IrPdB [Fdd2] was studied in r2SCAN meta-GGA, where its electronic density of states N(E_F) with SO coupling equals 0.40 per eV per atom.